Calculated properties

Crystal & Case & Method & Remark & ΔE(upright or heaped − flat-lying) [eV] \\
\hline
2-atom gold cluster supported on monolayer SnS$_{2}$ in the 1T phase & unreacted on the surface & r²SCAN+rVV10 & this method missed its lab check & -0.08 \\
a 6-atom Cu cluster on bare monoclinic WO3(001) & unreacted with the surface & r²SCAN+rVV10 & this method missed its lab check; the flat form isn't level & -0.71 \\
Al_5 cluster on monolayer MoSe$_{2}$ & unreacted on the surface & rev-vdW-DF2 & the same calculation in r2SCAN+rVV10 missed its lab check & -0.09 \\
5-atom tin cluster supported on monolayer HfS$_{2}$ in the 1T phase & unreacted on the surface & rev-vdW-DF2 & the same calculation in r2SCAN+rVV10 missed its lab check & 0.15 \\
Au_5 cluster on α-cristobalite SiO$_{2}$(101) (2.4 OSiMe3/nm², 2.4 OH/nm²) & unreacted on the surface & PBEsol & the same calculation in r2SCAN+rVV10 missed its lab check; may include a change of the surface itself; an atom lies within the surface; the flat form isn't level & -0.01 \\
a 3-atom Sb cluster on TiN(111), with a full layer of F in the places of the next N & unreacted with the surface & r²SCAN+rVV10 & this method missed its lab check; an idealized termination & 0.05 \\
4-atom indium cluster supported on monolayer PtSe$_{2}$ in the 1T phase & unreacted on the surface & r²SCAN+rVV10 & this method missed its lab check & 0.60 \\